r²SCAN+rVV10 with HSE06 band edges gives I4/mcm TlSe(110) on F-43m InP(110) a valence offset (film less substrate) of 0.186 eV and a conduction offset (film less substrate) of -0.673 eV.
r²SCAN+rVV10 with HSE06 band edges predicts that F-43m LiZnP(110) on I-42d CuGaS2(101) has a valence offset (film less substrate) of 0.483 eV and a conduction offset (film less substrate) of 0.151 eV.
r²SCAN+rVV10 with HSE06 band edges predicts that SnO$_2$ (110) on hexagonal GaN (10$\bar{1}$0) has a valence offset (film less substrate) of -1.57 eV and a conduction offset (film less substrate) of -1.92 eV.
r²SCAN+rVV10 with HSE06 band edges gives monoclinic HfO$_2$ (11$\bar{1}$) on SiC$_2$N$_4$ (100) a valence offset (film less substrate) of -0.774 eV and a conduction offset (film less substrate) of -0.672 eV.
r²SCAN+rVV10 with HSE06 band edges gives CeO$_2$ (111) on Gd$_3$BiO$_3$ (20$\bar{1}$) (remark: 4f levels left out) a valence offset (film less substrate) of -3.30 eV and a conduction offset (film less substrate) of -0.444 eV.
r²SCAN+rVV10 with HSE06 band edges gives P21/m PbTi3O7(100) on Fm-3m GeTe(110) a valence offset (film less substrate) of -0.929 eV and a conduction offset (film less substrate) of 2.08 eV.
r²SCAN+rVV10 with HSE06 band edges gives Fm-3m SrO(100) on Fd-3m Ge(100) a valence offset (film less substrate) of -2.44 eV and a conduction offset (film less substrate) of 1.66 eV.
r²SCAN+rVV10 with HSE06 band edges gives a Cu₂ZnGeS₄(001)/La₃TaO₇(100) heterostructure a valence offset (film less substrate) of 1.62 eV and a conduction offset (film less substrate) of -1.64 eV.